{"formula": "triclinic Au5In2Ga", "sg": "P1", "xc": "r2SCAN", "bulk modulus [GPa]": 85}
{"formula": "Ta5Rh", "sg": "C2/m", "xc": "r2SCAN", "states at Fermi level with spin-orbit coupling [per eV per atom]": 0.56, "cohesive energy with spin-orbit coupling [eV/atom]": 7.39}
{"formula": "rhombohedral TaV3Se8", "sg": "R-3m", "xc": "r2SCAN+rVV10", "magnetisation [T]": 0.18, "spin polarisation at Fermi level [%]": 78}
{"formula": "CsMnP", "sg": "P4/nmm", "xc": "r2SCAN+rVV10", "distance to the next valence band of its spin [eV]": 0.00}
{"formula": "monoclinic ThPo2Cl2", "sg": "C2/m", "xc": "r2SCAN+rVV10", "mean Bader basin volume (Th) [Å³]": 21.9, "mean Bader basin volume (Po) [Å³]": 41.7, "mean Bader basin volume (Cl) [Å³]": 31.2}
{"formula": "AsPO4", "sg": "Pnma", "xc": "r2SCAN+rVV10", "electron mass within layers [m_e]": 1.7, "electron density of states mass [m_e]": 4.0, "effective density of conduction states at 300 K [per cm³]": 2e+20, "distance to the next conduction band [eV]": 0.00, "hole mass [m_e]": 4.2, "hole mass within layers [m_e]": 4.6}
{"formula": "monoclinic Ca2HfZrN4", "sg": "P2/m", "xc": "r2SCAN", "calculated least direct gap with spin-orbit coupling [eV]": 0.81}
{"formula": "orthorhombic LaMg2Ru", "sg": "Cmcm", "xc": "r2SCAN", "mean Bader charge (La) [e]": 1.03, "mean Bader charge (Mg) [e]": 1.08, "mean Bader charge (Ru) [e]": -3.20}
{"formula": "monoclinic Sr(SH)Cl", "sg": "C2/m", "xc": "HSE06", "calculated least direct gap [eV]": 5.12, "calculated band gap with spin-orbit coupling [eV]": 5.06}
{"formula": "K6Na14ZnTl18", "sg": "Pm-3", "xc": "r2SCAN", "nearest neighbours (Zn–Tl) [Å]": 3.12, "nearest neighbours (Na–Tl) [Å]": 3.23, "nearest neighbours (K–Tl) [Å]": 3.67}
{"formula": "orthorhombic CaLaAuSi3", "sg": "Fmmm", "xc": "r2SCAN", "states at Fermi level with spin-orbit coupling [per eV per atom]": 0.44}
{"formula": "hexagonal Dy3FeGaS7", "sg": "P6_3", "xc": "r2SCAN", "field gradient Vzz (Fe) [×10²¹ V/m²]": 15.4, "field gradient's asymmetry (Fe)": 0.11, "field gradient Vzz (Ga) [×10²¹ V/m²]": -0.39, "field gradient's asymmetry (Ga)": 0.50, "quadrupole coupling size (Ga) [MHz]": 1.62, "highest NQR line (Ga) [MHz]": 0.841}